According to LDA, a neutral S monovacancy in Hf$_{2}$CS in R-3m (28-site supercell) has a DOS near E$_{F}$ (about ±0.4 eV) of 0.320 states/eV per atom.
At the PBE level, Ni$_{3}$Pd$_{2}$Pt$_{2}$IrSi$_{4}$ in Pm shows a DOS near E$_{F}$ (about ±0.4 eV) of 0.297 states/eV per atom and a mixing energy relative to Pt$_{3}$Pd$_{2}$Ni$_{3}$Si$_{4}$ and Ir$_{3}$Pd$_{2}$Ni$_{3}$Si$_{4}$ in the Pm structure of -11.17 meV per atom.